| Crystal | Symmetry | System | Method | Result | observed |
|---|---|---|---|---|---|
| TiZrB2 | #38 | in the unit cell of TiTaB2 | GGA-PBEsol | electrical resistivity at 300 K 18 micro-ohm cm | - |
| Ba3Y | #65 | - | r²SCAN | lowest zone-centre optic mode frequency (negative when imaginary) 23.66 cm-1 | - |
| SrCu2O2 | I41/amd | +2% uniaxial strain along [001] | PBEsol+D3(BJ) | calculated bandgap 1.7 eV | unstrained SrCu2O2 (I41/amd): band gap 3.3 eV (298 K) |
| Ca3LaFe4C4 | #107 | -1.5% (100) biaxial strain | PBEsol+DMFT | calculated bandgap 0.0 eV | - |
| LaY3Se8 | #8 | - | GGA-PBEsol | transverse acoustic velocity vT in polycrystalline form 1.919 km/s; Debye temperature ΘD from the average sound velocity 215.4 K | - |
| MoGeO2 | #12 | in the unit cell of MoSnO2 | rVV10 | average distance from each atom to its closest neighbor 2.205 Å; mean distance between the germanium site and the 2 closest atoms 2.381 Å | - |
| TaCu3 | Pm-3m | on the lattice of TaCo3 | rev-vdW-DF2 | electronic DOS in a window of about ±0.2 eV centered on the Fermi energy 1.370 states/eV per atom; average Fermi velocity 2.518 10⁵ m/s | - |
| L21 TiRu2Sn | - | - | r²SCAN | shear modulus (VRH average) 122.1 GPa; polycrystalline Young's modulus (Hill) 310.5 GPa; C11 391.4 GPa; C12 144.2 GPa; C44 121.1 GPa | - |
| La4PdPtSi6 | #5 | - | HSE06 | formation energy from the elements -1.0 eV atom⁻¹ | - |
| Li2AgBiS4 | I-42m | - | r2SCAN+D4 | lowest zone-centre optic mode frequency (negative when imaginary) 50.41 cm-1 | - |
| Rb2InBiCl6 | #146 | - | r²SCAN | formation energy from the elements -1.6 eV atom⁻¹ | - |
| SnGe3C4 | Amm2 | - | SevenNet-l3i5 (machine-learned potential) | mean atomic volume 14 Å3/atom | - |
| Na2LiAlI4 | #139 | - | GGA-PBEsol | mean atomic volume 31 Å3/atom | - |
| CuAgAl2Te4 | #82 | - | r²SCAN | transverse acoustic velocity vT in polycrystalline form 2.042 km/s; Debye temperature ΘD from the average sound velocity 221.5 K | - |
| CeCuOS | #129 | - | BEEF-vdW | electronic DOS in a window of about ±0.2 eV centered on the Fermi energy 1.516 states/eV per atom; spin polarization around the Fermi energy 99.97 %; largest local magnetic moment (spin contribution) 0.954 Bohr magnetons | - |
| CdGa4P4Se | #160 | - | GGA-PBEsol | lowest zone-centre optic mode frequency (negative when imaginary) 35.38 cm-1 | - |